Calculated properties

Pt5CuP [P4/mmm]; r²SCAN; density of electronic states g(E) within roughly 0.4 eV on either side of the Fermi level: 0.702 states/eV per atom
Ti4SbN2S [P-6m2]; r²SCAN; density of electronic states g(E) within roughly 0.4 eV on either side of the Fermi level: 0.466 states/eV per atom
ScPd2In2 [P-3m1], neutral Sc-on-In antisite, 30-atom cell; r²SCAN; density of electronic states g(E) within roughly 0.4 eV on either side of the Fermi level: 0.371 states/eV per atom
Cu4GaP10 [R3m], silver replacing copper (6-fold site), site fraction 1/8; r²SCAN+rVV10; density of electronic states g(E) within roughly 0.4 eV on either side of the Fermi level: 0.331 states/eV per atom
Zr5Ir3 [P63/mcm], gold replacing iridium, Au doping level: 8.33%; PBEsol; density of electronic states g(E) within roughly 0.4 eV on either side of the Fermi level: 0.876 states/eV per atom
MoTiTe4 [P-6m2], neutral antisite tellurium on the titanium sublattice, 24-atom host supercell; LDA; density of electronic states g(E) within roughly 0.4 eV on either side of the Fermi level: 0.359 states/eV per atom
Zr6PtIn [Pm-3], hafnium replacing zirconium, site fraction 1/24; HSE06; density of electronic states g(E) within roughly 0.4 eV on either side of the Fermi level: 0.745 states/eV per atom
AgP2VS6, freestanding sheet; PBEsol (remark: not the ground state; doubtful: the moment doesn't fit the electron count, so bands are partly filled on this k-mesh); density of electronic states g(E) within roughly 0.4 eV on either side of the Fermi level: 0.303 states/eV per atom; spin polarisation in the vicinity of the Fermi level: 20.23 %; largest single-site spin moment (m_max): 1.147 Bohr magnetons
CaMgIn [I4/mmm], neutral interstitial hydrogen, 30-atom host supercell; LDA; density of electronic states g(E) within roughly 0.4 eV on either side of the Fermi level: 0.618 states/eV per atom
TaW5Mo2 [Pbam], neutral tungsten vacancy defect (site 1 of 3), 32-atom host supercell; HSE06; density of electronic states g(E) within roughly 0.4 eV on either side of the Fermi level: 0.430 states/eV per atom
Y8SbAs3Te4 [R-3m], neutral arsenic vacancy defect, 32-atom host supercell; PBEsol; density of electronic states g(E) within roughly 0.4 eV on either side of the Fermi level: 0.424 states/eV per atom
BiRu3O6 [R3], iron replacing ruthenium (site 2 of 3), site fraction 1/9; r²SCAN+rVV10 (remark: doubtful: the cells may be in different spin or electronic states, so their differences needn't come from the stated change); density of electronic states g(E) within roughly 0.4 eV on either side of the Fermi level: 0.502 states/eV per atom; total magnetic moment per cell: 4.146 Bohr magnetons
NbSiSb [P4/nmm]; r²SCAN; density of electronic states g(E) within roughly 0.4 eV on either side of the Fermi level: 0.195 states/eV per atom
L12-ordered Au3Cu; LDA; density of electronic states g(E) within roughly 0.4 eV on either side of the Fermi level: 0.283 states/eV per atom
VW [Pm-3m]; r²SCAN+SOC; density of electronic states g(E) within roughly 0.4 eV on either side of the Fermi level: 0.883 states/eV per atom
ZrCoSi3 [Cmmm], neutral Si vacancy (site 3 of 3), 50-atom cell; LDA; density of electronic states g(E) within roughly 0.4 eV on either side of the Fermi level: 0.394 states/eV per atom
SrRh4Ga6 [P-6m2], neutral Sr interstitial, 33-atom cell; OFR2; density of electronic states g(E) within roughly 0.4 eV on either side of the Fermi level: 0.407 states/eV per atom
CaLaCo4P4 [P4/mmm], neutral B interstitial, 40-atom cell; PBEsol; density of electronic states g(E) within roughly 0.4 eV on either side of the Fermi level: 0.669 states/eV per atom; spin polarisation in the vicinity of the Fermi level: 11.07 %; total magnetic moment per cell: 7.268 Bohr magnetons; largest single-site spin moment (m_max): 0.474 Bohr magnetons
Sr2RhAuN [P4/mmm]; HSE06; density of electronic states g(E) within roughly 0.4 eV on either side of the Fermi level: 0.330 states/eV per atom
Cu3Au-type MnPt3, silicon replacing manganese, site fraction 1/8; HSE06; density of electronic states g(E) within roughly 0.4 eV on either side of the Fermi level: 0.493 states/eV per atom; spin polarisation in the vicinity of the Fermi level: 8.70 %; total magnetic moment per cell: 36.59 Bohr magnetons; largest single-site spin moment (m_max): 4.351 Bohr magnetons
WIr3 [Pm-3m], neutral iridium vacancy defect, 32-atom host supercell; v2-sregTM; density of electronic states g(E) within roughly 0.4 eV on either side of the Fermi level: 0.694 states/eV per atom
MnP-type PdSi [Pnma], arsenic replacing silicon, site fraction 1/16; r²SCAN-L; density of electronic states g(E) within roughly 0.4 eV on either side of the Fermi level: 0.300 states/eV per atom
AgHgF6 [P-1]; HSE06; density of electronic states g(E) within roughly 0.4 eV on either side of the Fermi level: 0.121 states/eV per atom
RhCo2Pt [P4/mmm], neutral rhodium vacancy defect, 32-atom host supercell; r²SCAN+rVV10; density of electronic states g(E) within roughly 0.4 eV on either side of the Fermi level: 0.863 states/eV per atom; spin polarisation in the vicinity of the Fermi level: -60.53 %; total magnetic moment per cell: 43.9 Bohr magnetons; largest single-site spin moment (m_max): 2.259 Bohr magnetons